CdHg3Te4 (space group I-42m, no. 121) by r²SCAN (remark: without LO-TO splitting) => highest optical phonon frequency at Γ 147 cm^-1
B2BaRh3 (space group P6/mmm, no. 191) by PBEsol => lowest ω_opt(Γ) (< 0 if imaginary) 84.31 cm^-1, phonon-induced electrical resistivity parallel to the basal plane at room temperature 22.11 μΩ-cm, 300 K lattice-scattering resistivity along c 13.41 μΩ-cm, electron-phonon coupling parameter 0.222, mean free path of electrons at room temperature 11.70 nm
MoN4Ti2Zr (space group P-6m2, no. 187) by PBEsol => density of states N(E) averaged over approximately EF ± 0.2 eV 0.761 states/eV per atom, arithmetic mean of the Voigt and Reuss shear moduli 153.2 GPa, polycrystalline Young's modulus (Hill) 390.1 GPa, second-order elastic constant C11 465.0 GPa, second-order elastic constant C12 176.4 GPa, second-order elastic constant C13 177.3 GPa
BaLaMg4 (space group F-43m, no. 216) by HSE06 => polycrystalline Poisson's ratio ν (Hill average) 0.259, vL (polycrystal) 3.912 km s⁻¹, polycrystalline transverse sound velocity 2.231 km s⁻¹, θD^el 234.7 K
AgPt4 (space group I4/m, no. 87), fixed Pt4Cu cell by LDA (VWN) => density of states N(E) averaged over approximately EF ± 0.2 eV 1.286 states/eV per atom
Pb4Zn2S3Se3 (space group C2/m) by PBEsol => volume 25.3 Å3/atom
RbLuO2 (space group P63/mmc) by PBEsol => calculated direct band gap 3.470 eV
CsRbPb2Cl6 (space group Pmn21), on the lattice of CsRbPb2Br6 by LDA => calculated E_gap 2.97 eV
YScInN3 (space group P3m1), -2.25% biaxial strain in the (10-10) plane by WC => calculated direct band gap 1.867 eV
AuPd2Pt (space group P4/mmm, no. 123) by PBEsol => volume 15.2 Å3/atom
C2Mo2SiTi (space group P63/mmc, no. 194) by HSE06 (remark: without LO-TO splitting) => highest optical phonon frequency at Γ 727 cm^-1
MgSrZn2 (space group Amm2, no. 38) by r²SCAN => density of states N(E) averaged over approximately EF ± 0.2 eV 0.506 states/eV per atom, ⟨vF⟩ 6.129 10⁵ m/s, direction-averaged Drude plasma frequency 5.116 eV, ⟨ρλ⟩ (orientational average) 14.48 10⁻¹⁶ Ω m²
CdCu2S2Se2Sn (space group C2, no. 5), under biaxial strain of +1.5% in the (001) plane by r²SCAN (remark: doubtful: the gap is so narrow that the bands may be crossed or inverted) => calculated direct band gap 0.038 eV
AcRb2S3TeY (space group Pm, no. 6) by PET-MAD-S 1.6 (machine-learned potential) => B0 36 GPa
Ag2BeSe4Sn (space group I-42m, no. 121) by r²SCAN => density 5.593 g/cm³, mean nearest-neighbour distance 2.400 Å, unit-cell edge length a 5.552 Å, c lattice constant 12.70 Å, average first-shell bond length around the Se site 2.267 Å
CsLaO2 (space group R-3m, no. 166) by r²SCAN => volume 21.2 Å3/atom